compound & space group & system & method & remark & result \\
\hline
polar o-phase (Pca21) HfO₂ (100) film with 6 layers of metal ions and vacuum on both sides & - & polar axis c, 1×2 cell, bare, doped with 2 N for O and 1 O vacancy per 51 Å² cell, dopants in the second cation layer & r²SCAN on r²SCAN+rVV10 geometries & the same calculation in r2SCAN+rVV10 missed its lab check; the doped film is only metastable with the dopants in the middle & dopant segregation energy with respect to the film centre (negative if favourable) -0.262 eV per N \\
Si₀.₅Ge₀.₅(100)-(2×1):H surface (one H per dimer atom) & - & reaction Si-H* + Hf(NEtMe)4 → Si-Hf(NEtMe)3* + HNEtMe (ligand exchange on a hydrogen-ended surface), 1.22 nm² surface cell & r²SCAN+rVV10 & one random arrangement of the alloy & difference in zero-point energy between the transition state and the adsorbed state -0.03 eV; ZPE correction to the transition state energy, referenced to the separated reactants -0.03 eV; ΔZPE_ads before reaction 0.01 eV; zero-point correction to ΔE_rxn, from the separated reactants to the separated products 0.13 eV \\
a single W adatom on Cu(111) under 1.5% of biaxial compression & - & - & PBEsol & the same calculation in r2SCAN+rVV10 missed its lab check on metal adatoms & energy of adsorption from the free atom (negative for stable adsorption) -3.553 eV \\
Au vacancy on Al-terminated fluorite AuAl2(111) & - & unreconstructed, termination with the lowest surface energy & r²SCAN & not checked against measurements; its lowest form is Al vacancy plus Al on Au's site; this ideal face wouldn't be stable in equilibrium & effective formation energy with chemical potentials set by the stoichiometric bulk crystal at 300 °C 1.15 eV \\
Ir & Fm-3m, No. 225 & F–vacancy complex & RPBE on rescaled r²SCAN geometries & not checked against measurements & log10 of the vacancy-to-host-atom ratio at which half of the fluorine is trapped at 100 °C -55.2; log10 of the vacancy-to-host-atom ratio at which half of the fluorine is trapped at 400 °C -31.3; log10 of the vacancy-to-host-atom ratio at which half of the fluorine is trapped at 800 °C -20.3 \\
Ti & P6₃/mmc, No. 194 & slip by 1/3[-12-10] on the (10-10) plane, ε_zz = −3% (z ∥ plane normal), enthalpy at the corresponding fixed σ_zz & r²SCAN & not checked against measurements; this method probably overstates the magnetism & unstable SFE with out-of-plane relaxation only 385 mJ/m²; normalized displacement at the GSFE curve maximum, with atoms relaxed only normal to the fault plane 0.4; ideal shear strength (atoms relaxed only normal to the slip plane) 5.53 GPa \\
amorphous In-Ga-Zn oxide (In:Ga:Zn = 4:2:3) & - & O atom (bonded to 1 Ga and 3 Zn at 1.90 to 2.14 Å), defect-free, quenched sample 1 & r²SCAN & such values missed their lab check; a learned potential made the glass & ¹⁷O quadrupole coupling constant (C_Q) 3.61 MHz; asymmetry η_Q of the quadrupole coupling tensor 0.74 \\
amorphous InGaZnO₄ generated with a cooling rate of 3 K/ps & - & O atom (bonded to 2 In, 1 Ga and 1 Zn; 2.51 Å from the defect) at interstitial H (charge -1; as a hydroxyl; nearest metals Zn at 2.3 Å, Ga at 2.3 Å, In at 2.5 Å, Ga at 2.8 Å and In at 2.8 Å) & LAK on r²SCAN geometries & such values missed their lab check; a learned potential made the glass; it may ionize in a larger cell; metals trap two of the electrons, and in HSE06 such forms are almost never as stable as charge +1; the sign means little, as η is near 1 & ¹⁷O quadrupole coupling constant (C_Q) 2.65 MHz \\